Simulation summary

crystal	symmetry	case	theory	remark	formation energy with Fermi level in mid gap [eV]	most stable charge with Fermi level in mid gap [e]	formation energy with Fermi level at valence band top (charge +2) [eV]	formation energy with Fermi level at valence band top (charge 0) [eV]
YAl3N4	Cm, #8	substitutional As impurity at the Y site (As_Y), ordered compound, μ_i set to the pure elements	HSE06	a hybrid suits this metal reservoir poorly; not checked against measurements	2.48	2	-1.26	4.29